Calculated properties

K2BiSbS2Se2 in Cm, no. 8 was studied in r²SCAN (remark: doubtful: it includes the strain energy of another functional's geometry), where its energy of mixing from KBiSSe and KSbSSe in the Cm structure equals 2.417 meV/atom.